formula; symmetry; system; method; remark; result
HfTaC2; P3m1; -; DFT-r2SCAN; -; "lattice parameter a 3.213 Å; unit-cell edge length c 15.75 Å"
monoclinic FeSeO3F; No. 14; oxygen-site nitrogen (NO) (site 1 of 3), 1 in 24; DFT-r2SCAN; not the ground state; "lattice parameter a 5.013 Å; lattice constant b 5.137 Å; unit-cell edge length c 12.37 Å; average distance from the dopant site to its 2 nearest neighbors 1.778 Å; atomic volume change ΔΩ/Ω0 -0.621 %"
monoclinic SnVS2Se2; No. 6; -; r2SCAN+D3(BJ); -; "lattice parameter a 6.405 Å; lattice constant b 3.524 Å; unit-cell edge length c 11.80 Å; lattice angle β of the conventional cell 90.61 °"
pyrite-type GeN2; Pa-3; Ga substituting for N, 1 in 16; DFT-r2SCAN; -; "lattice parameter a 4.824 Å; ⟨dNN⟩ at the dopant site 1.779 Å; atomic volume change ΔΩ/Ω0 9.602 %"